Fe3Ni3Sb2As in P-6 was studied in HSE06 (remark: not the ground state), where its cell volume per atom equals 15 Å³/atom. Sc$_{2}$YLi$_{3}$S$_{3}$Te$_{3}$ in P31m was studied in PBEsol, where its cell volume per atom equals 24 Å³/atom. Ba$_{2}$SiTe$_{4}$ in P2$_{1}$/m was studied in SCAN+rVV10, where its cell volume per atom equals 37 Å³/atom. PbCd$_{2}$S$_{2}$Se in P1 was studied in HSE06, where its cell volume per atom equals 25 Å³/atom.